| compound | symmetry | system | functional | remark | result |
|---|---|---|---|---|---|
| gas-phase reaction AsH2(iPr) → AsH + C3H8 | - | - | ωB97M-V | - | absolute wavenumber of the transition state's imaginary normal mode 587 cm-1; length of the As-H bond being cleaved at the first-order saddle point 1.623 angstrom; length of the As-C bond being cleaved at the first-order saddle point 2.323 angstrom; C-H distance of the forming bond at the TS 1.313 angstrom |
| LiNi2Si | Fm-3m | r2SCAN structure | HSE06 + Boltzmann transport with a constant mean free path | the same calculation in r2SCAN missed its lab check | low-field Hall coefficient R0 at T = 295 K 0.117 ×10⁻¹⁰ m³/C |
| Si at the symmetric tilt GB in hcp Ru with boundary plane (101̄1) and tilt axis [12̄10] | - | areal solute density 1.52 atoms/nm² | RPBE | the same calculation in r2SCAN missed its lab check | solute segregation energy from its most stable site in bulk Ru to the most favourable segregation site (negative for exothermic segregation) -0.78 eV |
| third transition state in the aqueous cleavage of the B-O bond of B(OH)2-OSi(OH)3 (a cluster model of borosilicate glass) by HCl | - | 3 further explicit waters, etchant at 1 mol/L, its parts already together, associative path; at this point: B-O breaks | B3LYP-D4/C-PCM | - | d(B–O) for the bond to the leaving group 1.985 angstrom; modulus of the imaginary frequency ωi 219 cm-1 |
| Hg-In compound HgIn | R3̄m, No. 166 | r2SCAN-relaxed structure | DFT-HSE06 | - | product of bulk resistivity and electron mean free path for current along a, with constant mean free path 8.58 ×10⁻¹⁶ Ω m²; ρ₀λ product along c (constant mean free path approximation) 7.44 ×10⁻¹⁶ Ω m²; resistivity × mean free path (constant MFP, based on direction-averaged conductivity) 8.17 ×10⁻¹⁶ Ω m² |
| gas-phase dissociation Ru(EtCp)Et(CO)2 → Ru(EtCp)(CO)2 + C2H5 | - | - | PBE0-D3(BJ)//ωB97X-D3(BJ) | not checked against measurements | BDE at 0 K 2.11 eV |
| pre-reactive complex in the gas-phase insertion reaction of WOCl₄ with SiH₂ to give WO(SiH₂Cl)Cl₃ | - | in the singlet electronic state | ωB97X-D3(BJ) | - | length of the W–Cl bond that is cleaved in the reaction 2.42 angstrom; Mayer bond order of the W–Cl bond broken in the reaction 0.65; W-Si internuclear distance for the bond formed in going from reactants to products 3.16 angstrom; Mayer bond order of the W–Si bond formed in the reaction 0.22; Si-Cl internuclear distance for the bond formed in going from reactants to products 2.35 angstrom; Mayer bond order of the Si–Cl bond formed in the reaction 0.60 |
| pair of neutral S and Zr atoms in vacuum | - | head-on impact, CM-frame energies, lowest electronic state obtained | scalar-relativistic Hartree-Fock | not checked against measurements | closest-approach distance at 1000 eV 0.533 angstrom; closest-approach distance at 3000 eV 0.3609 angstrom |
| interstitial F in amorphous In-Ga-Zn-O with an In:Ga:Zn atomic ratio of 1:4:1 | - | fluoride site at q = -1, F–In bond lengths 2.19 and 2.21 Å, Fermi level at the CBM, referenced to ½F₂ | DD-PBE0 | a learned potential made the glass; not checked against measurements; one site in one model | formation energy in charge state -1 -4.30 eV |
| rutile TiO₂ with 1 Ti replaced by Be and 2 interstitial hydrogen in a supercell of 8 formula units | - | lowest-energy ordering found, stress-free lattice, symmetry P1, ideal rutile axes chosen so that a ≤ b, single domain, mechanically clamped response at 0 K | r2SCAN+rVV10 with PBEsol's Born charges and ε∞ | this method missed its lab check; the rutile cell is partly reconstructed; the cell is polar, so this may be a frozen ferroelectric's response; undoped rutile TiO2 comes out much too soft | smallest principal value of the zero-frequency dielectric tensor 43.0; principal static dielectric constant ε2 (ε1 ≤ ε2 ≤ ε3) 47.5; max. principal static k-value 69.6 |
| bare Cu(111) slab | - | inhibitor layer of pivalic acid (bound by tBuCOOH → C5H9O2* + ½ H2), inhibitor coverage 0.7 nm⁻² (molecules), 1.48 nm² cell | r2SCAN+rVV10 | - | mean O-Cu bond length to the surface 1.96 angstrom; mean charge of a molecule's largest adsorbed fragment from Bader analysis -0.64 e; change in the cell's dipole moment from the uninhibited surface (positive if its positive end points outward) 0.26 e Å |
| amorphous indium-zinc oxide (1:3 In:Zn) | - | O atom (neighbours Zn at 1.96 Å (which has 3 O), In at 2.12 Å (5 O), Zn at 2.20 Å (4 O), In at 2.24 Å (6 O); 2.62 Å from the defect) at an O vacancy (charge +1; the missing O was bonded to 4 Zn; nearest metals Zn at 1.7 Å, Zn at 2.0 Å, Zn at 2.4 Å, Zn at 2.5 Å and Zn at 3.4 Å) | DFT-r2SCAN | not checked against measurements; a learned potential made the glass; this form is never the stable one in HSE06 | ¹⁷O isotropic hfcc -54.2 MHz; principal value of A(¹⁷O) with the smallest magnitude -47.6 MHz; principal value of A(¹⁷O) with the second-largest magnitude -47.8 MHz; principal ¹⁷O hyperfine coupling constant of largest magnitude -67.3 MHz |
| Si–O bond cleavage in Si(OSiH₃)₃-OSiH₃ (a cluster model of SiO₂) by H₃PO₄ in aqueous solution | - | 3 extra explicit H2O, [etchant] = 1 M, associative pathway | r2SCAN-D4/SMD//B3LYP-D4 | this method missed its lab check; in ωB97M-V/SMD it lies below a neighboring minimum, so is no barrier from that side | Gibbs free energy of the first transition state (Si-O bond formation) relative to the separated reactants at 25 °C 61.0 kJ/mol; G(TS3, Si-O breaking) − ΣG(isolated reactants) at 25 °C 76.7 kJ/mol |
| C | Fd3̄m, No. 227 | periodically ordered alloy containing 1 Sn_C per 16 C lattice sites, charge-neutral C₁₅Sn cell with F4̄3m symmetry | RPBE | - | average lattice constant a (per host unit cell) 3.847 angstrom |
| shorted thin-film capacitor of wurtzite-structured Al₀.₇₅Y₀.₂₅N(0001) with Ta-terminated TaN(111) as top and bottom electrodes | - | 8-cation-plane alloy slab with ordered zigzag chains of the minor cation, TaN in the NaCl structure epitaxially strained to the slab, atomically abrupt contacts, no domain walls | RPBE on r2SCAN+rVV10 geometries | the same calculation in HSE06 missed its lab check; the electrode is strained by up to 7.8%; an electrode reconstructed | EC − EF at the interface that the polarisation points away from 0.81 eV; electron Schottky barrier height with polarization pointing toward the interface 1.20 eV; φBp at the interface where P points from the electrode into the film 2.05 eV; Φp (P pointing toward the interface) 1.66 eV |
| hexagonal BN | - | substitutional tin on the boron site | G0W0 from r2SCAN + r2SCAN+rVV10 relaxation energies | the host's gap may be too narrow; not converged with the cell's size; not checked against measurements | (+/0) defect level above the top of the valence band 2.56 eV; (0/-) defect level above the top of the valence band 2.99 eV |
| zinc blende InAs | - | substitutional fluorine on the arsenic site | r2SCAN+rVV10 with HSE06 band edges | a charge may not be stable; a further charge may be stable; this method missed its lab check | lower end of the stable charge-state range 0.00 e |
| adsorbate-free monoclinic HfO₂(1̄11) surface | - | ordered monolayer of the carboxylic acid C19H38O2 (R-COOH → RCOO* + H*, R = octadecyl, H* on a surface anion), grafting density 2.29 molecules/nm², 1 per simulation cell | BEEF-vdW on rev-vdW-DF2 geometries | this kind of calculation missed its lab check; such changes were mostly too negative | Φ_coated − Φ_uncoated (step in E_vac at zero band bending) -1.35 eV |
| Si(100)-(2×1), with one NH2 and one H on each dimer, and every NH2 on the same side of the row | - | recoil ejection of SiH from the surface, kick along the outward normal to the group SiH as a whole, which has 3 Si-Si bonds to the surface and whose Si lies 2.28 Å below the highest atom, 1.18 nm² cell at 0 K | DFT-r2SCAN | on a coarse k-mesh that may miss the band edges | calculated slab band gap before the recoil 1.55 eV |
| the reaction [NiCl2]2(g) + 8/7 SiH3CH3(g) → Ni2Si(s) + 1/7 SiCl4(g) + 8/7 CH3(g) + 24/7 HCl(g) | - | - | rev-vdW-DF2 | this method missed its lab check, putting depositions too far uphill | ΔE_rxn (electronic) -1.52 eV; reaction free energy at 200 °C with each gas at 1 bar -2.92 eV; reaction free energy at 300 °C with each gas at 1 bar -3.18 eV; reaction free energy at 400 °C with each gas at 1 bar -3.44 eV |
| MFM capacitor at 0 V (ferroelectric: tetragonal P4mm PbZr₀.₅Ti₀.₅O₃ (001), both electrodes: Al (001)) | - | 17 cation planes thick, ending in PbO, ordered alloy, fcc Al strained to fit the film, abrupt single-domain model | LDA on r2SCAN+rVV10 geometries | the same calculation in r2SCAN+rVV10 missed its lab check; an electrode reconstructed; a band edge may be pinned at the Fermi level; includes any change in the interface's bonding | Φn(P away from electrode) − Φn(P toward electrode) 0.60 eV |
| β-Si₃N₄(0001) with mixed OH/NH termination (6.0 and 6.0 groups per nm², respectively) | - | reaction O-H* + Hf(MeCp)2Me(OMe) → O-Hf(MeCp)2(OMe)* + CH4 (Hf(MeCp)2Me(OMe) = methoxo(methyl)bis(methylcyclopentadienyl)hafnium), cell footprint 1.50 nm² | ωB97M-V//r2SCAN+rVV10 | r2SCAN+rVV10 missed its lab check on barriers; a lower path may exist; the slab has a lower form | activation energy from the adsorbed state 1.06 eV; ETS relative to the separated reactants -0.14 eV |
| Ni substituting for one Nb atom at a depth of 3.3 Å in Si-terminated NbSi₂(101̄2) | - | - | rev-vdW-DF2 | - | vertical offset of Ni above the highest atoms of the clean substrate -3.54 angstrom; off-centre displacement of the nickel atom 0.30 angstrom; shortest Ni–Si distance 2.42 angstrom; Bader charge on Ni -0.25 e; largest host-lattice atomic displacement u_max 0.43 angstrom |
| polar orthorhombic (Pca21) ZrO2 with N on 3.12% of the anion sites and compensating vacancies on 1.56% of the O sites | - | stress-free, Zr32O61N2 cell, uniform polarization reversal with the polar and spacer layers swapping roles | r2SCAN+rVV10 | this method missed its lab check; real films switch at far lower fields | forward intrinsic coercive field (maximum-slope estimate from the switching path) 8.8 MV/cm; ideal coercive field from the steepest point of the switching energy profile, backward 5.4 MV/cm |